Crystal; Symmetry; Theory; Remark; Energy of mixing from W and Au in the Im-3m structure [meV/atom]
W5Au3; Im-3m; PET-OMat-S (machine-learned potential); doubtful: the cell and its end members may not have kept one structure; 613.7
W3Au; Fm-3m; DFT-PBEsol; doubtful: the cell and its end members may not have kept one structure; 546.3